Q: What does GGA-PBE give for CdPt2Ba2 in #71?
A: The density is 9.24 g/cm³, the energy above competing phases is 46 meV/atom, the cohesive energy is 3.77 eV/atom and the states at Fermi level is 0.68 per eV per atom.

Q: What does HSE give for TiLiON in #164?
A: The theoretical band gap is 3.01 eV.